| Crystal | Symmetry | Theory | Result |
|---|---|---|---|
| monoclinic CsN₂F | C2/m | r2SCAN+rVV10 | mean Bader basin volume V_Bader of Cs 36.2 Å^3; mean Bader basin volume V_Bader of N 18.7 Å^3; mean Bader basin volume V_Bader of F 19.0 Å^3 |
| triclinic C₁₂H₁₄N₄O₅ | P-1 | r2SCAN+rVV10 | mean Bader basin volume V_Bader of C 8.6 Å^3; mean Bader basin volume V_Bader of H 4.0 Å^3; mean Bader basin volume V_Bader of O 17.6 Å^3; mean Bader basin volume V_Bader of N 16.3 Å^3 |
| rhombohedral Mg₂UMoO₆ | R3 | r2SCAN+U | mean Bader basin volume V_Bader of Mg 4.8 Å^3; mean Bader basin volume V_Bader of U 15.4 Å^3; mean Bader basin volume V_Bader of Mo 12.7 Å^3; mean Bader basin volume V_Bader of O 13.7 Å^3 |
| YAlSi | I41md | r2SCAN | mean Bader basin volume V_Bader of Y 16.6 Å^3; mean Bader basin volume V_Bader of Al 12.3 Å^3; mean Bader basin volume V_Bader of Si 31.9 Å^3 |
| AcFeTh2N5 | I4/mcm | r2SCAN | mean Bader basin volume V_Bader of Fe 9.2 Å^3; mean Bader basin volume V_Bader of Ac 21.5 Å^3; mean Bader basin volume V_Bader of Th 17.6 Å^3; mean Bader basin volume V_Bader of N 13.7 Å^3 |
| rhombohedral NaEuS₂ | R-3m | r2SCAN | mean Bader basin volume V_Bader of Na 9.6 Å^3; mean Bader basin volume V_Bader of Eu 17.8 Å^3; mean Bader basin volume V_Bader of S 34.0 Å^3 |
| rhombohedral TaBS | R-3m | r2SCAN+rVV10 | mean Bader basin volume V_Bader of Ta 11.5 Å^3; mean Bader basin volume V_Bader of B 8.6 Å^3; mean Bader basin volume V_Bader of S 21.9 Å^3 |
| monoclinic Sr₈Fe₂Ru₂O₁₃ | C2/m | r2SCAN+U | mean Bader basin volume V_Bader of Sr 16.5 Å^3; mean Bader basin volume V_Bader of Fe 8.7 Å^3; mean Bader basin volume V_Bader of Ru 18.1 Å^3; mean Bader basin volume V_Bader of O 14.1 Å^3 |
| monoclinic LaNiGa | C2/m | r2SCAN | mean Bader basin volume V_Bader of La 23.1 Å^3; mean Bader basin volume V_Bader of Ni 16.8 Å^3; mean Bader basin volume V_Bader of Ga 21.8 Å^3 |
| monoclinic C₆H₁₁NO | C2/c | r2SCAN+rVV10 | mean Bader basin volume V_Bader of C 7.8 Å^3; mean Bader basin volume V_Bader of H 6.4 Å^3; mean Bader basin volume V_Bader of O 17.2 Å^3; mean Bader basin volume V_Bader of N 13.6 Å^3 |
| tetragonal K₄Mg₃F₁₀ | I4/mmm | r2SCAN | mean Bader basin volume V_Bader of K 17.8 Å^3; mean Bader basin volume V_Bader of Mg 4.4 Å^3; mean Bader basin volume V_Bader of F 14.4 Å^3 |
| orthorhombic SrLaAgSe₃ | Pnma | r2SCAN+rVV10 | mean Bader basin volume V_Bader of Ag 20.0 Å^3; mean Bader basin volume V_Bader of Sr 20.1 Å^3; mean Bader basin volume V_Bader of La 21.4 Å^3; mean Bader basin volume V_Bader of Se 35.2 Å^3 |